## Mg2PbH6 (space group P-31m, no. 162)
DFT-PBEsol results
energy of formation: 0.0 eV/atom